Calculated properties

Ag8Y3, (001) slab, ~11 Å thick ({210} of the parent cubic lattice), outermost Ag replaced by Cu
functional: PBEsol
work function: 3.64 eV

GaRuSr, (101) slab, ≈8-Å-thick layer with the outermost Ga substituted by Sn, indices in the ordered crystal's lattice basis
functional: MS-PBEl
work function: 3.87 eV

IrAg2Zn8 (space group Immm), (001) surface, 11.4 Å film
functional: HSE06
work function: 3.99 eV

NiPt, (001) slab, t ≈ 8 Å, outermost Ni atoms replaced with Ru
functional: PBEsol
work function: 5.55 eV

(1 1 0) Mo3Ti4 surface (space group C2/m), 8.0 Å thick
functional: r2SCAN+SOC
work function: 3.45 eV

CuHfSi4Zr, (001) slab, ≈7-Å-thick layer with the outermost Cu substituted by Zn, indices in the ordered crystal's lattice basis
functional: HSE06
work function: 4.39 eV

(10-10) CeInPd2 surface (space group P6_3/mmc), 8.0 Å thick
functional: PBEsol
work function: 3.44 eV

AsPd2Te, (11-20) slab, roughly 8 angstroms thick
functional: HSE06
work function: 4.95 eV

Ru3Co3Ni2Al4 (space group P2/m), (100) surface, 12.1 Å film
functional: HSE06
remark: doubtful
work function: 4.78 eV

(0001) Pd3Pt2Y surface (space group R-3m), 14.0 Å thick
functional: HSE06
work function: 4.17 eV

(11-20) Mg2RuSn surface (space group P6_3/mmc), 9.1 Å thick
functional: MS-B86bl
work function: 4.03 eV

(10-10) Ca3Ge2In3Ni surface (space group P-62m), 6.3 Å thick
functional: r2SCAN
work function: 3.55 eV

(1 0 0) Ga2LaPdPt surface (space group P4/nmm), 6.5 Å thick
functional: HSE06
work function: 3.74 eV

(0 0 1) Cl2CoS2 surface (space group C2/m), 13.9 Å thick
functional: r2SCAN+rVV10
remark: doubtful: a missing or small moment may come from starting with too little spin, or none
work function: 6.04 eV

WRh (space group Pmma), (100) surface, 13.2 Å film
functional: rev-vdW-DF2
work function: 5.10 eV

(0001) BaMg3 surface (space group P6_3/mmc), 10.7 Å thick
functional: LDA
work function: 3.26 eV